Computed values

the aqueous oxidation of the Si-Ge bond of Si(OH)3-GeH3 (a cluster model of SiGe) by peracetic acid, 3 further explicit waters, etchant at 1 mol/L, multistep oxidation | ωB97M-V/SMD//B3LYP-D4 (remark: this method missed its lab check; in ωB97M-V/SMD it lies below a neighboring minimum, so is no barrier from that side) | relative free energy of the second transition structure (H transfer) at 25 °C, with the sum of the isolated reactants set to zero: 58.1 kJ mol⁻¹
gas-phase dissociative ionization e⁻ + SrCp → Sr + Cp⁺ + 2 e⁻ | PBE0-D3(BJ)//ωB97X-D3(BJ) (remark: not checked against measurements) | thermodynamic threshold energy at 0 K: 11.30 eV
am-La2O3 | r²SCAN+rVV10 (remark: a learned potential made the glass) | calculated E_LUMO − E_HOMO, including tail states: 3.69 eV
single Ti atom on a suspended 1T-PtSe2 monolayer containing a single Pt vacancy | r²SCAN+rVV10 (remark: this method missed its lab check; may not be converged; the atom pulls one of the sheet's from its place; a much deeper state that heals the lattice may be missing) | E_ads at the most favorable site, referenced to the isolated atom, positive for binding: 10.51 eV | adsorption energy at the most stable site relative to bulk Ti, negative if more stable than the bulk: -5.63 eV
MoP in P-6m2, freestanding 0.8-nm-thick (0001)-oriented thin film, 5 atomic planes, both outermost planes Mo, [11-20] transport at 300 K | RPBE on rescaled r²SCAN geometries (remark: not checked against measurements; functionals differ widely on its moments) | G_ball/W (ΔE_F = -0.2 eV): 9.37 G₀/nm | G_ball/W (ΔE_F = -0.1 eV): 9.38 G₀/nm | G_ball/W (ΔE_F = +0.1 eV): 8.11 G₀/nm | G_ball/W (ΔE_F = +0.2 eV): 6.34 G₀/nm
IrAl in Pm-3m, V_Ir–S complex, S coordination: 8 Al + 1 Ir | DFT-r2SCAN (remark: the real crystal is probably full of vacancies, unlike this ideal one) | shortest sulfur-aluminum distance: 2.33 Å | shortest sulfur-iridium distance: 2.41 Å | S–vacancy distance (vacancy on the nearest ideal Ir site): 0.69 Å
gaseous tetrakis(dimethylamido)hafnium (Hf(NMe2)4), N atom (bonded to 2 C and Hf; one of 4 alike), one molecule in free space | r²SCAN on r²SCAN+rVV10 geometries | ground-state partial charge on N from Bader analysis: -1.32 e | Bader atomic charge q(N) in the core-hole final state, hole charge counted: -1.20 e
amorphous In-Zn-O with In:Zn = 5:1, In atom (with a share of the trapped electrons; neighbours O at 2.08, 2.20, 2.21 and 2.28 Å; nearest metal Zn at 2.98 Å; 2.12 Å from the defect) at an O vacancy (charge 0; the missing O was bonded to 4 In; nearest metals In at 2.0 Å, In at 2.1 Å, In at 2.3 Å, In at 2.4 Å and In at 3.5 Å) | LAK ΔSCF on r²SCAN geometries (remark: not checked against measurements; a learned potential made the glass; it may ionize in a larger cell) | XPS chemical shift ΔE_b of the In 3d level relative to its mean in the defect-free film: -0.67 eV